{"formula": "HfMoAs4", "sg": "Cm", "xc": "PET-OMAD-S (machine-learned potential)", "lowest q = 0 optical phonon frequency ν_opt (minus sign if imaginary) [1/cm]": 115.2}
{"formula": "PbSi₃C₃Sn", "case": "atomically thin sheet", "xc": "r2SCAN", "remark": "doubtful", "work function φ [eV]": 4.7}
{"formula": "Th2S3-type Ti₂O₃", "case": "(100) facet, 11.7 Å slab", "xc": "LDA+U", "remark": "doubtful: it includes the strain energy of another functional's geometry", "specific surface energy [J/m^2]": 2.2}
{"formula": "LaAlO₃", "sg": "Imma", "xc": "HSE06@PBE", "calculated largest energy gap near the Fermi level [eV]": 5.598, "calculated HOMO-LUMO energy gap ΔEHL [eV]": 5.598, "measured": "LaAlO3 (perovskite, R-3c): band gap = 5.6 eV"}